{"formula": "MgCd2SnO4", "sg": "Amm2", "case": "neutral Mg-on-Cd antisite, 32-atom cell, from the pure elements", "xc": "r²SCAN+D3(BJ)", "remark": "doubtful: a label or description may not fit the structure that was computed", "formation energy [eV]": -3.01}
{"formula": "ZrSn3S7Te", "sg": "P3m1", "case": "neutral vacancy on the Sn sublattice (V(Sn)) (site 1 of 3), 36 atoms per supercell, pure elements as reference", "xc": "DFT (LDA)", "remark": "doubtful: it includes the strain energy of another functional's geometry", "formation energy [eV]": 1.10}
{"formula": "ScZr12Al3", "sg": "P4/mmm", "case": "neutral vacancy on the Zr sublattice (V(Zr)) (site 4 of 5), 32 atoms per supercell, pure elements as reference", "xc": "OFR2", "remark": "doubtful: it includes the strain energy of another functional's geometry", "formation energy [eV]": 2.32}
{"formula": "HfSnSi2O8", "sg": "Cmmm", "case": "neutral Hf-on-Sn antisite defect (Hf(Sn)), 48 atoms per supercell, pure elements as reference", "xc": "DFT-r2SCAN", "remark": "doubtful: it includes the strain energy of another functional's geometry", "formation energy [eV]": -5.85}
{"formula": "BaPbCl4", "sg": "P4/mmm", "case": "neutral vacancy on the Cl sublattice (V(Cl)), 24 atoms per supercell, pure elements as reference", "xc": "BLYP", "remark": "doubtful", "formation energy [eV]": 3.82}
{"formula": "Ag2Ga2STe3", "sg": "C2", "case": "neutral vacancy on the Ga sublattice (V(Ga)), 32 atoms per supercell, pure elements as reference", "xc": "DFT-PBEsol", "formation energy [eV]": 2.43}
{"formula": "La3Y5S8", "sg": "R-3m", "case": "neutral vacancy on the La sublattice (V(La)), 32 atoms per supercell, pure elements as reference", "xc": "PET-OMAD-S (machine-learned potential)", "formation energy [eV]": 1.53}
{"formula": "ZrRu6P4", "sg": "P-6m2", "case": "neutral P-on-Ru antisite defect (P(Ru)) (4-fold site), 33 atoms per supercell, pure elements as reference", "xc": "N12", "remark": "doubtful: it includes the strain energy of another functional's geometry", "formation energy [eV]": 2.97}
{"formula": "KBaVF6", "sg": "P3m1", "case": "neutral Li interstitial (Li(i)), 27 atoms per supercell, pure elements as reference", "xc": "DFT-r2SCAN", "formation energy [eV]": -1.42}
{"formula": "ScCoAl5", "sg": "P4/mmm", "case": "neutral Al-on-Sc antisite defect (Al(Sc)), 28 atoms per supercell, pure elements as reference", "xc": "DFT-PBEsol", "formation energy [eV]": 2.88}
{"formula": "Ti5In2Sb", "sg": "I4/mmm", "case": "neutral vacancy on the Sb sublattice (V(Sb)), 32 atoms per supercell, pure elements as reference", "xc": "PET-OMat-S (machine-learned potential)", "formation energy [eV]": 4.26}
{"formula": "Ta2NbWSi8", "sg": "P2/m", "case": "neutral vacancy on the Ta sublattice (V(Ta)) (site 1 of 2), 24 atoms per supercell, pure elements as reference", "xc": "DFT-HSE06", "remark": "doubtful: it includes the strain energy of another functional's geometry", "formation energy [eV]": 4.86}